{"formula": "Hf4ZrTi3S16", "sg": "P-3m1", "case": "neutral Hf interstitial, 24-atom cell", "xc": "DFT-HSE06", "remark": "doubtful", "total magnetic moment per cell [μ_B]": 0.494, "largest local magnetic moment (spin contribution) [μ_B]": 0.048}